* a-InGaZnO (In:Ga:Zn = 3:1:1), In atom (bonded to 5 O at 2.05 to 2.17 Å), pristine, quenched model 1: HSE06 on r2SCAN geometries (remark: such values missed their lab check, which had only other elements; a learned potential made the glass) ¹¹⁵In NQCC (C_Q) 161 MHz
* interstitial Li in amorphous SrTiO3, +1 charge state, average over supercells: RPA on r2SCAN's orbitals (remark: not checked against measurements; a learned potential made the glass; from 1 of 2 cells) change from r2SCAN in the barrier to migrate 10 Å from the lowest site 0.02 eV
* polar o-phase (Pca21) ZrO2 (101) film with 6 layers of metal ions and vacuum on both sides, c as the polar axis, unpassivated: r2SCAN+rVV10 (remark: not checked against measurements; it may have no barrier to the lower form; only metastable) ⟨d_bond⟩ in cation layer 1 from the P+ face 2.074 Å, ⟨d_bond⟩ in cation layer 2 from the P+ face 2.135 Å, ⟨d_bond⟩ in cation layer 3 from the P+ face 2.138 Å, ⟨d_bond⟩ in cation layer 4 from the P+ face 2.140 Å, ⟨d_bond⟩ in cation layer 5 from the P+ face 2.118 Å, ⟨d_bond⟩ in cation layer 6 from the P+ face 2.071 Å
* the gas-phase dissociative electron attachment e⁻ + InCl(NMe3) → In(NMe3)⁻ + Cl: ωB97M-V//ωB97X-D3(BJ) (remark: not checked against measurements) thermodynamic threshold energy at 0 K 4.66 eV
* rhodium (Fm-3m), unsupported (111) film with a thickness of 1.76 nm, made, 8 layers of atoms, upper face decorated with ordered oxygen adatoms at an areal density of 8 nm⁻²: PBEsol on rescaled r2SCAN geometries (remark: functionals differ widely on its moments) density of states at the Fermi energy per conductor atom 1.38 states/(eV atom)
* Si(NHSiH3)3-NH2 + H3O⁺ acid hydrolysis reaction in water (Si–N cleavage, silicon nitride cluster model), plus 3 explicit H2O, etchant conc. 1 M, proceeding associatively: ωB97M-V/SMD//B3LYP-D4 (remark: this method missed its lab check) relative electronic energy of the pre-reactive complex (separated reactants set to zero) -80.1 kJ mol⁻¹, electronic energy of the first saddle point (Si–O bond formation) measured from the separated reactants -67.9 kJ mol⁻¹, relative electronic energy of the adduct intermediate (separated reactants set to zero) -82.0 kJ mol⁻¹, E_elec(TS2, Si–N breaking and H transfer) − E_elec(separated reactants) -49.3 kJ mol⁻¹, ΔE_elec of the product complex vs. separated reactants -144.2 kJ mol⁻¹
* initially clean (100) surface of MgO after 0.7 O per nm² have each been replaced by 2 F, reaction O(surface) + F2(g) → 2 F(surface) + 1/2 O2(g), surface unit cell of 1.41 nm²: rev-vdW-DF2//r2SCAN+rVV10 (remark: not checked against measurements) average ΔE of reaction over the coverage range from zero to the present coverage -4.32 eV
* substitutional Mn on Ti sites at the (011) twin boundary in C54 TiSi2, 0.88 solute atoms per nm², with a the shortest axis and c the longest: r2SCAN meta-GGA (remark: the solute's site lies off the boundary plane) d_min(Mn-Si) 2.43 Å, Q_Bader of solute Mn 0.33 e, increase in normal expansion over the pure, solute-free grain boundary -0.02 Å
* decomposition of adsorbed SiI3 to adsorbed SiI2 and adsorbed I on silicon-terminated TiSi(210) (indexed with b < c < a): harmonic transition-state theory on r2SCAN+rVV10//rev-vdW-DF2 (remark: the same calculation in rev-vdW-DF2 missed its lab check on barriers; a bond is so stretched that an adsorbate may be little more than its pieces; further bonds break past the saddle) log₁₀(k_−1/s⁻¹), reverse step, per site with θ = 1 for each reacting adsorbate, T = 300 °C 7.8
* interstitial Al in amorphous AlN, +3 charge state, average over supercells: r2SCAN meta-GGA (remark: a learned potential made the glass) Bader charge of Al at the migration saddle point 2.48 e, N↑ − N↓ at the saddle point of migration 0 μB, nearest-neighbor distance of Al at the transition state of migration 1.88 Å, E_strain of the glass (transition state of migration) 6.17 eV
* Se vacancy with added H near the interface of amorphous HfO2 on monolayer WSe2, 1.6 Å from interface 1 in monolayer WSe2: HISS (remark: one site in one model; the passivant doesn't stay bonded at the defect; its depth differs with its charge; not checked against measurements) binding energy (positive if bound) relative to a free H atom (Fermi level at the VBM of monolayer WSe2) 3.29 eV
* alpha-quartz silica (P3221), interstitial boron atom (B_i), charge +1, atom: Si with 3 O at 1.61 to 1.66 Å and 1 Si at 2.33 Å, 2.4 Å from the defect: HSE06 ΔSCF on r2SCAN geometries (remark: such values missed their lab check; the frozen core may make Si's shifts 10 to 20% too large) ΔEB(Si 2p) relative to the perfect crystal 0.10 eV
* gaseous W(PF3)6: PBE0-D3(BJ) W-P bond length (central atom to ligand) 2.346 Å, intrinsic atomic orbital (IAO) charge of the central W atom -0.80 e, atoms-in-molecules (AIM) charge of the central W atom 0.72 e
* H-passivated Si(100)-2×1 with each dimer atom bonded to one H, bis(ethylcyclopentadienyl)ruthenium adsorbed on a full inhibitor layer of butylphosphonic acid (bound by BuPO3H2 + H* → PC4H10O3* + H2; 5.1 per nm²), 1.18 nm² surface unit cell: rev-vdW-DF2//r2SCAN+rVV10 (remark: not checked against measurements) molecular ΔE_ads (negative for binding) -0.55 eV
* 4H-SiC (P63mc), Hf on C's site, 4H polytype, hexagonal (h) C site, charge +2, Hf relaxed off the site, like an interstitial beside a vacancy, no free-carrier scattering, 1e20 defects/cm³, averaged over directions: HSE06 (partly with r2SCAN force constants) + T-matrix and Boltzmann transport (remark: the same calculation in r2SCAN missed its lab check on dopants that give free carriers; the defect's scattering is probably a little low; from a small supercell, whose images affect the defect strongly) LTC at room temperature with a 20 nm boundary MFP 19.4 W m-1 K-1, LTC at room temperature with a 100 nm boundary MFP 32.4 W m-1 K-1, LTC at room temperature with a 1000 nm boundary MFP 45.3 W m-1 K-1
* gaseous Sn(acac), name: (acetylacetonato)tin: binary-encounter-Bethe (BEB) theory on Hartree-Fock orbitals with an ωB97M-V threshold (remark: not checked against measurements) total electron ionization cross section at 8 eV 0.926 Å², total electron ionization cross section at 10 eV 1.66 Å², total electron ionization cross section at 12 eV 2.66 Å², total electron ionization cross section at 15 eV 4.22 Å², total electron ionization cross section at 20 eV 7.57 Å², total electron ionization cross section at 30 eV 12.7 Å²
* initially bare W(110), after adsorbing 4.7 Cl per nm², reaction HCl(g) → Cl(surface) + 1/2 H2(g), 0.85 nm² cell: RPBE//r2SCAN+rVV10 (remark: r2SCAN+rVV10 missed its lab check) average ΔE of reaction over the coverage range from zero to the present coverage -1.41 eV
* isolated system of one neutral potassium atom and one neutral germanium atom, lowest-energy state found, zero impact parameter, as a function of c.m. collision energy: scalar-relativistic CCSD(T) (remark: not checked against measurements) minimum internuclear distance at a collision energy of 1 eV 2.189 Å, minimum internuclear distance at a collision energy of 3 eV 1.980 Å, minimum internuclear distance at a collision energy of 10 eV 1.625 Å, minimum internuclear distance at a collision energy of 30 eV 1.322 Å, minimum internuclear distance at a collision energy of 100 eV 1.015 Å, minimum internuclear distance at a collision energy of 300 eV 0.746 Å
* monoclinic hafnium oxide (P21/c), fluorine substitutional on oxygen (F_O), O sublattice position coordinated by 3 Hf atoms, mean separation 2.08 Å, total spin magnetization 0 μB (charge state +1), 1 μB (charge state 0): HSE06 hybrid DFT (0/+) defect level above the top of the valence band 5.54 eV, (0/+) defect level below the bottom of the conduction band 0.18 eV
* bare Ru(0001), reaction HfCp(OMe)3 → C8H13HfO3* + H* (by C-H scission; HfCp(OMe)3 = (cyclopentadienyl)trimethoxohafnium) at a full inhibitor layer of (dimethylamino)trimethylsilane (bound by SiMe3(NMe2) → SiC5H14N* + ½ H2; 1.9 per nm²), less one molecule per cell,, 1.57 nm² cell, gas at 10 Pa: transition-state theory on r2SCAN+rVV10 (remark: not checked against measurements; an unconfirmed saddle; with estimated vibrations) kB T² d ln k/dT for the reaction from the adsorbed state at 250 °C 0.49 eV, log10 of the frequency factor for reaction of the adsorbed molecule in s⁻¹ at 250 °C 13.1, log10 of the rate constant from the adsorbed state in s⁻¹ at 250 °C 8.4, decadic logarithm of the reverse reaction rate constant, k in s⁻¹, at 250 °C 5.9, decadic logarithm of the reaction probability per incident molecule at 250 °C 0.0
* conversion of adsorbed C5H4Et and one O adatom into the adsorbates cyclo[C(CHCH3)CHCHCHCH] and OH on Ir(211): RPBE//rev-vdW-DF2 transition-state energy relative to the separately adsorbed reactants 1.81 eV
* zinc-blende GaAs (F-43m), C on As's site, charge -1, Td symmetry, local vibrational mode: the only one, 3-fold degenerate: r2SCAN meta-GGA KE(defect C)/KE(mode) 0.94
* amorphous phase of InGaZnO4 (3 K/ps quench), Zn atom (bonded to 4 O; 3.39 Å from the defect) at interstitial H (charge -1; as H on metal; nearest metals Zn at 1.6 Å, In at 1.8 Å, In at 3.4 Å, In at 3.4 Å and Zn at 3.4 Å): LAK on r2SCAN geometries (remark: such values missed their lab check; a learned potential made the glass; usually not the lowest form at this charge; includes a lasting rearrangement of the glass; the sign means little, as η is near 1) ⁶⁷Zn quadrupolar coupling constant C_Q 19.3 MHz
* a-InGaZnO (In:Ga:Zn = 2:2:1), O atom (bonded to 3 In and 1 Ga; 3.06 Å from the defect) at interstitial H (charge -1; as a hydroxyl; nearest metals Ga at 2.4 Å, In at 2.4 Å, Zn at 2.5 Å, Zn at 2.7 Å and In at 3.1 Å): r2SCAN meta-GGA (remark: not checked against measurements; a learned potential made the glass; metals trap two of the electrons, and in HSE06 such forms are almost never as stable as charge +1; includes a lasting rearrangement of the glass; without the cell's charged background, about 0.2 eV higher per unit of positive charge; with the core hole its sign may differ) O 1s XPS binding energy shift (initial-state approximation) referenced to the mean of all O sites in the defect-free film 0.19 eV, initial-state contribution to the O 1s binding energy shift, referenced to the same atom with no defect present 0.00 eV
* CaF2-type cobalt disilicide, tin substitutional on cobalt (Sn_Co): RPBE (remark: not checked against measurements) trace of the relaxation volume tensor 21.3 Å3, slope of the defect formation energy versus biaxial strain in the (001) plane (tensile positive) -170 meV/%, dE_f/dε (uniaxial stress ∥ [100], tensile ε > 0) -52 meV/%
* post-reactive complex for Ir(CH2CHCH2)(CO)3 + SiH2Cl2 → IrCl(CO)3 + SiH2ClCH2CHCH2 (ligand exchange, gas phase), spin singlet: r2SCAN-D4//ωB97X-D3(BJ) (remark: not checked against measurements) relative enthalpy ΔH at 298 K (isolated reactants taken as zero) -9.2 kJ mol⁻¹
* solid Ti(C15H27NSi)(C4H6) (C15H27NSi has SMILES Cc1c(C)c(C)[c-]([Si](C)(C)[N-]C(C)(C)C)c1C, C4H6 has SMILES C=CC=C), molecular crystal, space group P212121, 4 formula units per primitive cell, an ordered model of a disordered crystal: rev-vdW-DF2 (remark: this method missed its lab check on differences between like compounds; this functional's sublimation energies depend on the pseudopotentials) electronic sublimation energy (no vibrational corrections) 126.3 kJ mol⁻¹, ΔH_sub(298 K) estimated as ΔE_static − 2RT 121.3 kJ mol⁻¹, negative of the intermolecular lattice energy 128.4 kJ mol⁻¹, ΔE_relax (isolated molecule, crystal geometry → optimized geometry) -2.1 kJ mol⁻¹
* CHCHCHCHC* → CHCHCH* + CHC* step on the Si-terminated PtSi(011) surface, indexed with b < a < c: harmonic transition-state theory on optB88-vdW//rev-vdW-DF2 (remark: the same calculation in rev-vdW-DF2 missed its lab check on barriers) log₁₀(k_−1/s⁻¹), reverse step, per site with θ = 1 for each reacting adsorbate, T = 300 °C 2.1
* Al2Pd (Fm-3m), r²SCAN geometry: DFT (PBEsol) areal ballistic conductance for transport normal to the (001) plane 0.965 ×10¹⁵ S/m², areal ballistic conductance for transport normal to the (110) plane 0.925 ×10¹⁵ S/m², areal ballistic conductance for transport normal to the (111) plane 0.977 ×10¹⁵ S/m²
* substitutional defect Cu_Se in an unsupported 2H-WSe2 sheet one monolayer thick: r2SCAN+rVV10 (remark: such values missed their lab check) (0/+) defect level above the top of the valence band 0.42 eV, (0/+) defect level below the bottom of the conduction band 1.28 eV, defect level ε(+1/0) with respect to the vacuum level -4.93 eV, (-/0) defect level above the top of the valence band 1.40 eV, (-/0) defect level below the bottom of the conduction band 0.31 eV, defect level ε(0/-1) with respect to the vacuum level -3.95 eV
* layered hexagonal GaN co-doped with 8.33 cat% Mg and 8.33 cat% Zr, held flat, zero external stress, random alloy modelled by one Ga40Mg4Zr4N48 SQS: HSE06 on r2SCAN+rVV10 geometries (remark: not checked against measurements) valence band edge relative to the wurtzite VBM, with levels aligned at the anions 0.55 eV, shift of the conduction band minimum from its wurtzite-phase value, referenced to the anions -0.01 eV
* *NHN → *NH + *N over Mo(321): r2SCAN+rVV10//rev-vdW-DF2 (remark: not checked against measurements) reaction energy with each species adsorbed separately -2.43 eV